First-principles data

amorphous InGaZnO4 with 6.9 OH per nm², band of the umbrella of CH3 bonded to Ga (2 modes per cell) at the reacting site before the step O-GaMe2* + H2O → O-GaMe(OH)* + CH4 (earlier: GaMe3 binds at O-H and loses Me as CH4), 1.2 nm² cell / r²SCAN+rVV10 (remark: such values missed their lab check in r2SCAN+rVV10; one small patch, and a learned potential made the glass) / intensity-weighted mean harmonic frequency: 1213 cm^-1 / ω_harm (D in place of H): 945 cm^-1
zinc-blende SiC, vacancy–phosphorus complex (V_Si–P_Si), 3C polytype, charge -1, Cs symmetry, local vibrational mode: the 2nd highest of 3, mostly of atoms other than the defect's P, in a phonon gap / PBEsol at r²SCAN's lattice (remark: its lab check passed, but had no case like this) / harmonic vibrational wavenumber: 712 cm^-1
(101)-oriented alpha-cristobalite SiO₂ with 4.9 Q3 Si-OH surface sites per nm², band of the O-H stretch of OH bonded to Si (one mode per cell) at the reacting site before the step O-SiMe3* + BCl3 → O-BCl2* + SiMe3Cl (earlier: SiMe3(NMe2) binds at O-H and loses NMe2 as HNMe2), 1.6 nm² cell / r²SCAN+rVV10 (remark: such values missed their lab check in r2SCAN+rVV10) / ω_harm: 3783 cm^-1 / anharmonic vibrational frequency in the Morse approximation: 3595 cm^-1 / ω_harm (D in place of H): 2755 cm^-1
bixbyite In2O3 (Ia-3), Ga on In's site next to interstitial O, charge +1, C1 symmetry, local vibrational mode: the only one, mainly a stretch of O-O / PBEsol at r²SCAN's lattice (remark: its lab check passed, but had no case like this) / harmonic vibrational wavenumber: 1010 cm^-1
m-ZrO₂, oxygen–germanium complex (Oᵢ–Ge_Zr), charge 0, at a 4-fold site of O, C1 symmetry, local vibrational mode: the only one, mainly a stretch of O-O / RPBE at r²SCAN's lattice (remark: its lab check passed, but had no case like this; the structure may be metastable in r2SCAN) / harmonic vibrational wavenumber: 915 cm^-1
NH₂/NH-terminated β-Si₃N₄(0001) (6.0 NH₂ nm⁻², 6.0 NH nm⁻²), band of the antisymmetric deformation of CH3 bonded to O (4 modes per cell) at the reacting site after the step N-H* + Si(nPr)(OMe)3 → N-Si(nPr)(OMe)2* + MeOH, 1.5 nm² cell / r²SCAN+rVV10 (remark: such values missed their lab check in r2SCAN+rVV10; the product may have lower forms) / intensity-weighted mean harmonic frequency: 1486 cm^-1 / ω_harm (D in place of H): 1072 cm^-1
alpha-GaN, interstitial lithium (Liᵢ), charge +1, C3v symmetry, local vibrational mode: the 2nd highest of 2, in a phonon gap / PBEsol at r²SCAN's lattice (remark: its lab check passed, but had no case like this) / harmonic vibrational wavenumber: 481 cm^-1
otherwise H-terminated Si(110), gain peak (mostly the Ge-H stretch of GeH bonded to Ge and two Si) in the infrared difference spectrum (after less before, reacting groups only, field normal to the surface, 20 cm-1 line width) of the step PH3(g) → PH2* + H* (at two bonded surface atoms (bare Ge and bare Ge)), 1.3 nm² cell / r²SCAN+rVV10 (remark: the product may have lower forms) / ω_harm: 2062 cm^-1
cubic Y2O3 (Ia-3), Si on Y's site next to interstitial O, charge +1, C1 symmetry, local vibrational mode: the highest of 5, mainly a stretch of O-O / DFT-r2SCAN (remark: its lab check passed, but had no case like this) / harmonic vibrational wavenumber: 946 cm^-1 / harmonic LVM frequency ω with ³⁰Si instead of ²⁸Si as the defect Si atom: 944 cm^-1 / ¹⁸O-labelled mode wavenumber in the harmonic approximation (label replacing the ¹⁶O of the defect): 922 cm^-1 / harmonic LVM frequency (¹⁸O instead of ¹⁶O on one atom 1.47 Å away from the defect oxygen): 928 cm^-1
uncovered (0001) face of ruthenium, band of the antisymmetric Ru-O stretch of O bonded to three Ru (3 modes per cell) at the reacting site after the step RuO4 → RuO3* + O*, 1.0 nm² cell / DFT-PBEsol (remark: such values missed their lab check in r2SCAN+rVV10; the product may have lower forms) / intensity-weighted mean harmonic frequency: 424 cm^-1
OH-terminated monoclinic HfO₂(001) (7.6 bridging OH nm⁻²), band of the bend of OH bonded to two Hf (the 4th highest in wavenumber of 5 such; 2 modes per cell) at the reacting site after the step O-H* + (O)2HfCl2* → (O)3HfCl* + HCl (earlier: HfCl4 binds at O-H and loses Cl as HCl, then the grafted group loses Cl as HCl to another O-H; one surface proton had also moved), 1.1 nm² cell / rev-vdW-DF2 (remark: such values missed their lab check in r2SCAN+rVV10; the product may have lower forms) / intensity-weighted mean harmonic frequency: 818 cm^-1
bare (110) surface of rutile SnO₂, band of the skeletal bend at Sn bonded to six O (mixed with the Hf-O stretch of O bonded to Hf and three Sn; skeletal bend at Hf bonded to three Cl and three O; one mode per cell) at the reacting site after the step HfCl4 → HfCl3* + Cl*, 1.3 nm² cell / rev-vdW-DF2 (remark: such values missed their lab check in r2SCAN+rVV10; the product may have lower forms; less sure, as it couples to atoms that were held) / ω_harm: 355 cm^-1
cubic AlAs, silicon–silicon complex (Si_Al–Si_Al), charge 0, Cs symmetry, local vibrational mode: the 2nd highest of 6 found about its light atoms, in a phonon gap / DFT-r2SCAN (remark: its lab check passed, but had no case like this; the defect has a further local mode, which wasn't calculated) / harmonic vibrational wavenumber: 320 cm^-1 / ω_harm (64-site cell, 1 k-point): 320 cm^-1 / harmonic vibrational wavenumber with ³⁰Si substituted for ²⁸Si at both Si atoms of the defect: 318 cm^-1
B4 ZnO, silicon–nitrogen complex (Si_Zn–N_O), charge +1, Cs symmetry, local vibrational mode: the 2nd highest of 10 / DFT-r2SCAN (remark: its lab check passed, but had no case like this) / harmonic vibrational wavenumber: 770 cm^-1 / harmonic LVM frequency ω with ³⁰Si instead of ²⁸Si as the defect Si atom: 759 cm^-1
sphalerite-type CdTe, hydrogen–indium complex (Hᵢ–In_Cd), charge 0, C3v symmetry, local vibrational mode: the highest of 3, mainly a stretch of In-H / PBEsol at r²SCAN's lattice / ω_harm (64-site cell, 1 k-point): 1522 cm^-1
hydroxylated α-Al₂O₃(0001) slab bearing 15.3 bridging OH per square nanometer of surface, band of the symmetric C-H stretch of CH3 bonded to C (mixed with the antisymmetric C-H stretch of CH2 bonded to two C; one mode per cell) at the reacting site after the step O-H* + Ru(EtCp)2 → O-Ru(EtCp)* + EtCpH, 1.4 nm² cell / DFT-PBEsol (remark: such values missed their lab check in r2SCAN+rVV10; the product may have lower forms) / ω_harm: 2944 cm^-1